First-principles data

Crystal; Space group; System; experimental value; Functional; Remark; Result
ordered SrS₀.₅Se₀.₅; R3̄m, no. 166; -; -; PBEsol on HSE06 bands + SOC; -; "directionally averaged electron mobility at 300 K 50.41 cm²/Vs; mobility of electrons within the basal plane at T = 300 K 50.47 cm²/Vs; μ_e,∥c (300 K) 50.31 cm²/Vs"
ZnHfO3; R-3; -; -; DFT (PBEsol); -; "lowest ω_opt(Γ) (< 0 if imaginary) 107.1 cm⁻¹; average ε_∞ 4.774; directionally averaged long-wavelength refractive index 2.185; linear birefringence (e-ray index minus o-ray index) -0.132"
ordered IrPTe₀.₇₅S₀.₂₅; R3, no. 146; -; -; HSE06 hybrid DFT; -; volume per atom 17.5 A^3/atom
ordered Ga₀.₂₅Al₀.₇₅P; P3m1, no. 156; -; -; DFT (PBEsol); -; theoretical band gap 1.60 eV
B₂Al₄P₃As₃; P3m1, no. 156; -; -; DFT (PBEsol); -; formation energy from the elements -0.12 eV atom⁻¹
LaIrAl5; P4/mmm; -; -; HSE06 hybrid DFT; doubtful: it includes the strain energy of another functional's geometry; formation energy from the elements -0.69 eV atom⁻¹
cadmium(II) sulfide (CdS); R3m, no. 160; -; CdS (wurtzite, P63mc): density = 4.83 g/cm³; HSE06 hybrid DFT; -; "lattice parameter along the a axis 4.168 Å; unit-cell edge length c 50.84 Å; crystal density 4.705 g/cm³; nearest-neighbor distance averaged over all atoms 2.548 Å; minimum distance from S to its nearest neighbors 2.547 Å; largest S–ligand distance in the first coordination shell 2.554 Å"
Ga₂AlNAs₂; I4̄m2, no. 119; P = 5 GPa; -; SOGGA11; -; volume per atom 17.5 A^3/atom
Ba₄Tl₃InSb₄; Cm, no. 8; -; -; rev-vdW-DF2; doubtful: it includes the strain energy of another functional's geometry; formation energy from the elements -0.68 eV atom⁻¹
Mg₂Ni₃As; R3̄m, no. 166; -; -; MACE-MPA-0 (machine-learned potential); -; volume per atom 13.8 A^3/atom
Mg₂OS; Pmmn, no. 59; -; -; r2SCAN meta-GGA; -; "lattice parameter along the a axis 3.519 Å; lattice parameter b 3.986 Å; unit-cell edge length c 7.856 Å; crystal density 2.913 g/cm³; nearest-neighbor distance averaged over all atoms 2.144 Å; minimum distance from S to its nearest neighbors 2.539 Å"
MgZr₄Cu; P4/mmm, no. 123; -; -; r2SCAN meta-GGA; -; intrinsic resistivity at 300 K 65.7 micro-ohm cm